## MgAg(100) [Pm3̄m]/ZrO₂(100) [Pca2₁] interface
r2SCAN+rVV10 results
shortest distance across: 1.99 Å
interface dipole: -0.327 eV

## amorphous Ti0.7Nb0.3O2.15 on GaN
r²SCAN results
remark: a learned potential made the glass
insulator density: 3.27 g/cm³
insulator's optical permittivity: 4.10

## Pd₅B₂(100) [C2/c]/LiO(112̄0) [P6₃/mmc]
r2SCAN+rVV10 with HSE06 band edges results
remark: this method failed a lab check: a barrier's change between two metals on one substrate
electron barrier: 2.33 eV
hole barrier: 2.04 eV

## Na(110) [Im3̄m]/Al₂O₃(100) [C2/m] interface
r2SCAN+rVV10 results
remark: this method failed a lab check: work of separation
work of separation: 0.291 J/m²

## bilayer with PtSSe on top of MoTeS
r2SCAN+rVV10 with HSE06 band edges results
remark: this method failed a lab check: barrier for holes
hole barrier from the lower sheet into the upper: -0.128 eV

## LaCuOS(102) [P4/nmm] deposited on AgLaOS(102) [P4/nmm]
r2SCAN+rVV10 with HSE06 band edges results
valence offset (film less substrate): 0.649 eV
conduction offset (film less substrate): 1.11 eV

## I41/a BaMoO4(101) on Fm-3m PbF2(111)
r2SCAN+rVV10 with HSE06 band edges results
valence offset (film less substrate): 0.0870 eV
conduction offset (film less substrate): 0.183 eV

## Au(111) [Fm3̄m]/Ga₄GeO₈(201̄) [C2/m] interface
r2SCAN+rVV10 results
remark: this method failed a lab check: work of separation
work of separation: 0.509 J/m²

## P63/mmc C(0001) on F-43m BeSe(111)A, fit 2
r2SCAN+rVV10 results
shortest distance across: 3.47 Å
interface dipole: -0.271 eV

## orthorhombic BaCu₂Ge in Pmmn
r²SCAN results
volume: 21.8 Å³ per atom

## orthorhombic ZnGeN₂ in Pna2₁
r²SCAN results
formation energy: -0.34 eV per atom

## TaN(100) [Fm3̄m]/Zr(101̄1) [P6₃/mmc] interface
r2SCAN+rVV10 results
work of separation: 3.84 J/m²
shortest distance across: 2.21 Å
contact potential: -0.808 eV

## MoS₂(0001) [P6₃/mmc]/MgPdF₆(011̄2) [R3̄] interface
r2SCAN+rVV10 results
work of separation: 0.257 J/m²
shortest distance across: 2.78 Å
interface dipole: -1.72 eV

## InGaO₃(0001) [P6₃/mmc] deposited on Na₂HgO₂(001) [I4/mmm], lattice match 2
r2SCAN+rVV10 with HSE06 band edges results
valence offset (film less substrate): -2.97 eV
conduction offset (film less substrate): -2.46 eV

## Ti5Te4 in I4/m
r²SCAN results
formation energy: -0.79 eV per atom

## GaN(110) [F4̄3m]/Ag₂MoO₄(110) [Fd3̄m] interface
r2SCAN+rVV10 results
work of separation: 1.44 J/m²
shortest distance across: 1.88 Å
interface dipole: -0.434 eV

## bilayer with WSi₂N₄ on top of In2Se3-tet
r2SCAN+rVV10 with HSE06 band edges results
remark: this method failed a lab check: barrier for holes
hole barrier from the lower sheet into the upper: 0.211 eV

## Fm-3m Li2O(111) on Pnma Sr2Sn(100)
r2SCAN+rVV10 with HSE06 band edges results
valence offset (film less substrate): -4.03 eV
conduction offset (film less substrate): 2.11 eV

## Ta(100) [Im3̄m]/BaS(100) [Fm3̄m] interface
r2SCAN+rVV10 results
shortest distance across: 2.51 Å
interface dipole: 2.29 eV

## Cmcm TiSi2(010) on Fm-3m HfO2(110), fit 2
r2SCAN+rVV10 results
remark: this method failed a lab check: work of separation
work of separation: 2.65 J/m²

## CaHCl(001) [P4/nmm] deposited on ZnO(112̄0) [P6₃mc]
r2SCAN+rVV10 with HSE06 band edges results
valence offset (film less substrate): 0.316 eV
conduction offset (film less substrate): 2.72 eV

## RbAlF₄(100) [P4/mbm]/HfS₃(001) [P2₁/m] interface
r2SCAN+rVV10 results
work of separation: 0.234 J/m²
shortest distance across: 3.09 Å
interface dipole: 0.0761 eV

## Cd(0001) contact to 1L-SnSe₂
r2SCAN+rVV10 results
unrelaxed work of separation: 0.661 J/m²
spacing: 2.93 Å
work function of the contact: 3.91 eV
change of vacuum level on adding the sheet: 1.13 eV

## NiGe(011) [Pnma]/Cu(110) [Fm3̄m] interface, lattice match 3
r2SCAN+rVV10 results
work of separation: 2.87 J/m²
shortest distance across: 2.30 Å
contact potential: 0.253 eV

## Cu₂ZnSnSe₄(001) [I4̄]/Si₃N₄(101̄0) [P31c] interface
r2SCAN+rVV10 results
work of separation: 1.81 J/m²
shortest distance across: 1.90 Å
interface dipole: 0.744 eV

## CuI(110) [F4̄3m]/BaSnO₃(100) [Pm3̄m] interface, lattice match 3
r2SCAN+rVV10 results
work of separation: 0.589 J/m²
shortest distance across: 2.00 Å
interface dipole: 0.977 eV

## CuPd(110)–TiN(110) interface
r2SCAN+rVV10 results
work of separation: 3.29 J/m²
work of adhesion (at most twice the metal's surface energy): 3.29 J/m²
contact angle: 46.8 degrees
spacing: 2.09 Å

## NaF(100) [Fm3̄m]/HfO₂(100) [Pca2₁] interface
r2SCAN+rVV10 results
work of separation: 0.853 J/m²
shortest distance across: 2.13 Å
interface dipole: -2.63 eV

## NaCl(100) [Fm3̄m] deposited on GaAs(100) [F4̄3m]
r2SCAN+rVV10 with HSE06 band edges results
valence offset (film less substrate): -3.51 eV
conduction offset (film less substrate): 1.87 eV

## monoclinic Mg₃Se₂S in Cc, (101) surface
r²SCAN results
surface energy: 0.58 J/m²

## CdSe(100) [F4̄3m]/Si(100) [Fd3̄m] interface
r2SCAN+rVV10 results
shortest distance across: 2.27 Å
interface dipole: 0.513 eV

## P-3m1 Ag2F(10-10) on I-4 ZnAl2Se4(100)
r2SCAN+rVV10 results
remark: this method failed a lab check: work of separation
work of separation: 0.445 J/m²